Simulation summary

Q: What does r2SCAN give for BaSiTeO6 [P-6c2] (remark: without LO-TO splitting)?
A: The top optical phonon is 815 cm-1.

Q: What does r2SCAN give for Ga3AlN2Sb2 [Cm]?
A: The density is 5.234 g/cm³, the mean distance to the nearest neighbour is 2.075 Å, the lattice constant a is 16.00 Å, the lattice constant b is 3.117 Å, the lattice constant c is 6.640 Å and the β of the conventional cell is 103.5 °.

Task: estimate the PET-OMAD-S (machine-learned potential) result for Se2Te3Zn5 [I-4m2].
Answer: energy of formation -0.5 eV/atom

Q: What does HISS give for Cu2Hf [P6/mmm] (remark: without LO-TO splitting)?
A: The top optical phonon is 230 cm-1.